Pd2Si (P-62m, no. 189), structure type Fe2P, tensile axis ∥ [10-10], other σ_ij = 0; RPBE (remark: past the first instability in r2SCAN); true stress at 5% elongation 4.27 GPa; true stress at 7.5% elongation 5.93 GPa; true stress at 10% elongation 7.32 GPa; true stress at 12.5% elongation 7.96 GPa; true stress at 15% elongation 8.61 GPa; true stress at 17.5% elongation 9.49 GPa
In2O3 (Ia-3, no. 206), bixbyite, tensile strain along [111] with the remaining stresses zero; RPBE; true stress at 11.1% elongation 9.89 GPa; true stress at 12.5% elongation 9.67 GPa; true stress at 15% elongation 8.89 GPa
InAs (F-43m, no. 216), [100] tensile test at a constant confining pressure of 4 GPa, other stresses relaxed, stress and strain measured from the hydrostatically compressed state; DFT (PBEsol) (remark: past the first instability in r2SCAN); true stress at 22.5% elongation 13.0 GPa; true stress at 25% elongation 13.7 GPa; true stress at 27.5% elongation 14.2 GPa; true stress at 30% elongation 13.8 GPa
RuO2 (P42/mnm, no. 136), rutile-type structure, uniaxial tension along [110], other stresses relaxed; r2SCAN meta-GGA (remark: run without spin, though a magnetic state lies lower at the highest stress); true stress at 1% elongation 4.49 GPa; true stress at 2.5% elongation 10.7 GPa
TiSi2 (P6222, no. 180), C40 structure, uniaxial tension along [10-10], all other stress components relaxed; DFT (PBEsol); true stress at 15% elongation 24.4 GPa; true stress at 15.6% elongation 24.2 GPa; true stress at 15.9% elongation 24.0 GPa; true stress at 16.2% elongation 23.3 GPa; true stress at 17.5% elongation 21.9 GPa
SrF2 (Fm-3m), fluorite-type structure, in tension along [111], other stresses relaxed; RPBE; true stress at 15% elongation 3.65 GPa; true stress at 17.5% elongation 3.43 GPa
MgAl2O4 (Fd-3m, no. 227), spinel-type structure, tensile loading in the [110] direction, remaining stresses relaxed to zero; r2SCAN meta-GGA (remark: past the first instability in r2SCAN); true stress at 32.5% elongation 32.7 GPa; true stress at 35% elongation 32.7 GPa; true stress at 37.5% elongation 32.3 GPa; true stress at 40% elongation 32.0 GPa
PtAl2 (Fm-3m, no. 225), fluorite lattice, [100] tensile loading under constant 4 GPa hydrostatic confinement, all other strains free to relax, stress and strain as increments from the hydrostatic preload; DFT (PBEsol) (remark: past the first instability in r2SCAN); true stress at 40% elongation 36.4 GPa; true stress at 42.5% elongation 38.1 GPa; true stress at 45% elongation 39.5 GPa; true stress at 47.5% elongation 40.6 GPa; true stress at 50% elongation 41.5 GPa; true stress at 52.5% elongation 42.1 GPa
SiO2 (P41212), α-cristobalite structure, in tension along [110], other stresses relaxed; DFT (PBEsol); true stress at 1% elongation 0.50 GPa; true stress at 2.5% elongation 1.33 GPa; true stress at 5% elongation 2.72 GPa
Ru (P63/mmc, no. 194), ordered alloy with V on 1 of 16 Ru sites, Ru15V (P-6m2), uncharged cell, stretched in the [0001] direction with all other strains free to relax; RPBE; true stress at 1% elongation 4.98 GPa; true stress at 2.5% elongation 11.9 GPa; true stress at 5% elongation 22.1 GPa; true stress at 7.5% elongation 30.5 GPa; true stress at 8.8% elongation 33.9 GPa; true stress at 10% elongation 36.7 GPa
Pt (Fm-3m, no. 225), under [100] uniaxial tensile stress; DFT (PBEsol) (remark: sensitive to the electronic smearing; past the first instability in r2SCAN); true stress at 22.5% elongation 29.9 GPa; true stress at 25% elongation 31.1 GPa; true stress at 27.5% elongation 31.9 GPa; true stress at 30% elongation 32.3 GPa; true stress at 32.5% elongation 32.4 GPa; true stress at 35% elongation 32.2 GPa
NaCl (Fm-3m, no. 225), under [100] uniaxial tensile stress; DFT (PBEsol); true stress at 1% elongation 0.48 GPa; true stress at 2.5% elongation 1.08 GPa; true stress at 5% elongation 1.82 GPa; true stress at 7.5% elongation 2.31 GPa; true stress at 10% elongation 2.61 GPa
VAl3 (I4/mmm, no. 139), D022 structure, [001] tensile loading, all other stress components relaxed to zero; r2SCAN meta-GGA (remark: run without spin, though a magnetic state lies lower at the highest stress); true stress at 15% elongation 27.9 GPa
Al3Sc (Pm-3m, no. 221), L1_2 phase, under uniaxial tensile stress along [210]; DFT (PBEsol); true stress at 15% elongation 11.2 GPa; true stress at 17.5% elongation 11.4 GPa; true stress at 18.8% elongation 11.2 GPa; true stress at 20% elongation 8.04 GPa
W (Pm-3n, no. 223), A15 structure, uniaxial tension along [110], all other stress components relaxed; DFT (PBEsol); true stress at 15% elongation 32.7 GPa
Mo (Im-3m), ordered alloy with Sb on 1 of 16 Mo sites, neutral Mo15Sb cell of symmetry Pm-3m, in tension along [100], other stresses relaxed; r2SCAN meta-GGA; true stress at 13.7% elongation 24.1 GPa; true stress at 15% elongation 23.9 GPa; true stress at 17.5% elongation 21.8 GPa
GaSb (F-43m, no. 216), under uniaxial strain perpendicular to (111), in-plane lattice parameters fixed; r2SCAN meta-GGA; true stress at 18% elongation 9.33 GPa
CaO (Fm-3m, no. 225), under [110] uniaxial tensile stress; DFT (PBEsol); true stress at 1% elongation 1.90 GPa; true stress at 2.5% elongation 4.59 GPa; true stress at 5% elongation 8.65 GPa; true stress at 7.5% elongation 12.2 GPa; true stress at 10% elongation 15.3 GPa; true stress at 12.5% elongation 17.8 GPa
GaAs (F-43m), under a constant hydrostatic pressure of 8 GPa, in tension along [100], other stresses relaxed, stress and strain counted from the hydrostatic state; r2SCAN meta-GGA (remark: past the first instability in r2SCAN); true stress at 25% elongation 24.8 GPa
ZrN (Fm-3m), in tension along [210], other stresses relaxed; RPBE; true stress at 15% elongation 27.6 GPa; true stress at 17.5% elongation 27.1 GPa; true stress at 20% elongation 25.8 GPa
Ti2AlN (P63/mmc, no. 194), MAX phase, uniaxial tension along [0001], all other stress components relaxed; RPBE; true stress at 15% elongation 25.0 GPa; true stress at 17.5% elongation 26.4 GPa; true stress at 20% elongation 26.8 GPa; true stress at 22.5% elongation 26.5 GPa; true stress at 25% elongation 25.7 GPa
ZrB2 (P6/mmm, no. 191), structure type AlB2, tensile axis ∥ [0001], other σ_ij = 0; DFT (PBEsol); true stress at 15% elongation 42.9 GPa; true stress at 17.5% elongation 47.0 GPa; true stress at 20% elongation 50.5 GPa; true stress at 22.5% elongation 53.4 GPa; true stress at 25% elongation 55.5 GPa; true stress at 27.5% elongation 56.9 GPa
InP (F-43m, no. 216), ordered alloy with Si on 1 of 8 P sites, In8P7Si (F-43m), uncharged cell, stretched in the [111] direction with all other strains free to relax; r2SCAN meta-GGA; true stress at 1% elongation 0.82 GPa; true stress at 2.5% elongation 2.10 GPa; true stress at 5% elongation 4.42 GPa; true stress at 7.5% elongation 6.75 GPa; true stress at 10% elongation 8.93 GPa; true stress at 12.5% elongation 10.7 GPa
Co (P63/mmc, no. 194), constant hydrostatic P = −2 GPa, tension ∥ [0001], other σ_ij relaxed, σ and ε referenced to the state under P alone; DFT (PBEsol) (remark: past the first instability in PBEsol); true stress at 27.5% elongation 38.7 GPa; true stress at 30% elongation 38.4 GPa; true stress at 32.5% elongation 37.9 GPa